Crystal	Space group	System	Functional	Remark	Result
tetragonal ordered Mg3Ga0.5Al0.5	P4/mmm	-	mBEEF	-	volume per atom 20.4 Å3/atom
orthorhombic CsRbLi4BiSb	Pmm2	at 2 GPa	PBEsol+D3(BJ)	-	volume per atom 26.1 Å3/atom
orthorhombic Cu2O3	Fdd2	-	AK13	doubtful	harmonic average of the effective mass of holes over crystal directions 8.608 mₑ
tetragonal In3Ga2Al2P7	I-4m2	on the lattice of In3Ga2Al2As7	PET-OMAD-S (machine-learned potential)	-	lowest zone-center optical phonon frequency (negative if imaginary) 46.46 cm^-1
Cu2InGaS4	I-4	-	DSH	-	theoretical VBM–CBM gap 2.31 eV
orthorhombic ordered Ga0.5Al1.5NAs	Cmm2	-	rSCAN	-	density of electronic states g(E) within roughly 0.4 eV on either side of the Fermi level 0.139 states/eV per atom
tetragonal Ti2TaPb	P4/mmm	-	hybrid DFT (HSE06)	-	theoretical VBM–CBM gap 0.00 eV
cubic ZrPtZnIn	F-43m	-	WC	-	theoretical VBM–CBM gap 0.00 eV
orthorhombic B3N2P	Imm2	-0.5% biaxial strain in the (100) plane	DFT (r2SCAN)	-	maximum first-shell B–neighbour separation r_max 1.666 angstrom; ε_⊥ (normal to the (100) plane) 0.138 %
cubic ZnCuSi	F-43m	-	SevenNet-l3i5 (machine-learned potential)	-	volume per atom 15.5 Å3/atom
hexagonal NbW3CN3	P-6m2	-	DFT (r2SCAN)	-	density of electronic states g(E) within roughly 0.2 eV on either side of the Fermi level 0.336 states/eV per atom
TiTaNb2N4	P4mm	on the lattice of HfTaNb2N4	hybrid DFT (HSE06)	-	theoretical VBM–CBM gap 0.00 eV
monoclinic Ba2V3O9	P21	-0.5% biaxial strain in the (001) plane	hybrid DFT (HSE06)	-	theoretical VBM–CBM gap 2.86 eV
ZnAl2SnBi4	I-42m	-	PET-OMAD-S (machine-learned potential)	without LO-TO splitting	highest-frequency Γ mode without LO–TO splitting 275 cm^-1
C54 TiSi2	-	+1.2% uniaxial strain along [100]	MACE-MPA-0 (machine-learned potential)	without LO-TO splitting	highest-frequency Γ mode without LO–TO splitting 365 cm^-1
rhombohedral Hf2PtNiGe2	R3m	on the lattice of Ti2PtNiGe2	evGW0@r2SCAN	-	theoretical minimum direct energy gap 1.760 eV
trigonal CuAl3	P-3m1	-	revTPSS	-	volume per atom 14.7 Å3/atom
tetragonal YPd6Al	P4/mmm	-	r2SCAN-L	-	density of electronic states g(E) within roughly 0.2 eV on either side of the Fermi level 0.676 states/eV per atom
tetragonal SbBN2	P-4m2	-	DFT (PBEsol)	-	density of electronic states g(E) within roughly 0.2 eV on either side of the Fermi level 0.589 states/eV per atom; mean Fermi speed 3.906 10⁵ m/s
monoclinic CdHgVO4	Cm	-	PET-OMat-S (machine-learned potential)	-	volume per atom 14.4 Å3/atom
tetragonal TiGa2Al	I-4m2	-	hybrid DFT (HSE06)	-	E_f -0.44 eV atom⁻¹
rhombohedral CoGaF6	R-3	-	DFT (r2SCAN)	-	E_f -2.49 eV atom⁻¹
Pd3Sn2S2	R-3m	-	DFT (r2SCAN)	-	a 5.938 angstrom; lattice constant c 13.38 angstrom; D_calc 7.569 g/cm^3; average nearest-neighbor distance ⟨d_NN⟩ 2.487 angstrom
monoclinic ordered CsNa1.5Li0.5Sb0.5As0.5	Pm	-	DFT (LDA)	-	harmonic average of the effective mass of holes over crystal directions 0.840 mₑ; modulus of rigidity (Hill average) 7.64 GPa; aggregate Young's modulus Y (VRH) 19.81 GPa; VRH Poisson's ratio 0.296; polycrystalline longitudinal sound velocity 2.740 km s⁻¹